According to hybrid DFT (HSE06), Au in an interstitial position (Au_i) in a-Al40O60 (remark: this method missed its lab check; a learned potential made the glass) has a standard deviation of the site distribution of vertical levels for the +3 to +2 transition, referenced to the valence band top of 0.47 eV, a standard deviation of the site distribution of vertical levels for the +2 to +1 transition, referenced to the valence band top of 0.46 eV, a standard deviation of the site distribution of vertical levels for the 0 to +1 transition, referenced to the valence band top of 0.42 eV, a standard deviation of the site distribution of vertical levels for the 0 to -1 transition, referenced to the valence band top of 0.45 eV and a standard deviation of the site distribution of vertical levels for the -1 to 0 transition, referenced to the valence band top of 0.33 eV.
At the hybrid DFT (HSE06) level, F in an interstitial position (F_i) in a-Ga40O60 (remark: this method missed its lab check; a learned potential made the glass) shows a standard deviation of the site distribution of vertical levels for the 0 to -1 transition, referenced to the valence band top of 0.29 eV.
At the hybrid DFT (HSE06) level, a vanadium-for-Te substitution in a-O66.67Te33.33 (remark: this method missed its lab check; a learned potential made the glass) shows a standard deviation of the site distribution of vertical levels for the 0 to +1 transition, referenced to the valence band top of 0.18 eV, a standard deviation of the site distribution of vertical levels for the 0 to -1 transition, referenced to the valence band top of 0.25 eV and a standard deviation of the site distribution of vertical levels for the -1 to 0 transition, referenced to the valence band top of 0.20 eV.
According to hybrid DFT (HSE06), interstitial C in amorphous ZnSnO3 (remark: this method missed its lab check; a learned potential made the glass) has a standard deviation of the site distribution of vertical levels for the -2 to -1 transition, referenced to the valence band top of 0.43 eV.